DFT results

Compound & Case & Method & Remark & Result \\
\hline
bare TiC(100) & ordered monolayer of the thiol C18H38S (R-SH → RS* + ½ H2, R = octadecyl), 3.57 molecules per nm², 1 per cell & rev-vdW-DF2 & not checked against measurements & reaction energy per molecule (from the uncoated surface and the gas, negative if favourable) -2.41 eV; reaction energy per area (from the uncoated surface and the gas, negative if favourable) -8.6 eV/nm²; work function of the uncoated surface 4.75 eV \\
adsorbate-free Ir(111) surface & ordered monolayer of the phosphonic acid C11H26NO3P (R-PO(OH)2 → RPO3H* + ½ H2, R = 11-aminoundecyl), coverage 4.49 molecules nm⁻², 2 per surface cell & optB88-vdW on rev-vdW-DF2 geometries & not checked against measurements; a thicker slab probably binds a little more strongly & reaction energy per molecule (from the uncoated surface and the gas, negative if favourable) -2.71 eV \\
unmodified RuO$_{2}$ (110) surface & ordered monolayer of the thiol C12H26S (R-SH → RS* + H*, R = dodecyl, H* on a surface anion), coverage 3.4 molecules nm⁻², 2 per surface cell & rev-vdW-DF2 & not checked against measurements; r2SCAN+rVV10's magnetism here may be an artefact; without spin, though the layer may be magnetic & reaction energy per molecule (from the uncoated surface and the gas, negative if favourable) -2.98 eV; reaction energy per area (from the uncoated surface and the gas, negative if favourable) -10.1 eV/nm² \\
bare Ru(0001) & ordered monolayer of the alcohol C10H5F17O (R-OH → RO* + ½ H2, R = 1H,1H,2H,2H-perfluorodecyl), 3.17 molecules per nm², 2 per cell & optB88-vdW on rev-vdW-DF2 geometries & not checked against measurements & reaction energy per molecule (from the uncoated surface and the gas, negative if favourable) -1.88 eV \\